| compound | case | method | remark | bond length F-P (to the surface) [Å] | height above the adsorbate-free surface's top heavy atom [Å] |
|---|---|---|---|---|---|
| bare InP(110) | F atom (bonded to P of the surface) of reacted ClF3 (split into Cl (on In and P), 2 × F (on In) and F (on P)), coverage 0.68 per nm² | r2SCAN+rVV10 | other products may be lower | 1.61 | 2.8 |